First-principles data

Crystal  Space group  Functional  Remark  d ln μ/d ln V of the magnetic moment μ  Bulk modulus of elasticity [GPa]
PrNi5  P6/mmm, No. 191  r2SCAN  4f moments left out  1.28  152
MnFeZn2  I4/mmm  r2SCAN  -  0.65  114
ScTiGe  P4/nmm  r2SCAN  -  1.12  103
Y2Co2In2C  C2/m, No. 12  r2SCAN  -  2.17  82.7